Task: estimate the PBEsol result for a (11-20)-oriented slab of InN$_{2}$Sc (t$_{film}$ ≈ 8 Å, surface ∥ parent {110}_cubic).
Answer: ionization potential 3.99 eV

Task: estimate the PW91 result for the (100) surface of Ta2O5 [Cmmm] (3.9 Å film).
Answer: ionization potential 6.80 eV

Q: What does rVV10 give for a sheet of 3R-MoSSe [R3m] (1 layer) (remark: doubtful)?
A: The ionization potential is 5.46 eV.

Task: estimate the revPBE result for AlGa$_{2}$NP$_{2}$(100) surface [Imm2, #44] (film thickness 5.5 Å).
Answer: ionization potential 4.94 eV

Q: What does PBE0@PBE give for a 2D form of diarsenic tritelluride [C2/m, #12] (layer number N = 1)?
A: The ionization potential is 5.33 eV.

Experiment gives In2O3 (Ia-3) an ionisation energy of 8.15 eV.
Task: estimate the PBE result for rhombohedral diindium trioxide(0001) surface (film thickness 7.3 Å).
Answer: ionization potential 6.86 eV

Task: estimate the HSE06@PBE result for the (101) surface of NaGaTe2 [I4/mcm] (13.0 Å film).
Answer: ionization potential 5.32 eV

Task: estimate the PBEsol result for the (11-20) surface of 2H-CuAlO2 [P63/mmc] (7.1 Å film).
Answer: ionization potential 4.71 eV